Task: estimate the GGA-PBEsol result for the (001) face of B20 PtAl (d_slab = 12.2 Å).
Answer: E_vac − E_F 4.55 eV

Task: estimate the r2SCAN+D4 result for a sheet of AlSb (space group R-3m) (1 layer) (remark: doubtful).
Answer: E_vac − E_F 4.34 eV
Experiment gives AlSb (zincblende, F-43m) a work function of 4.86 eV.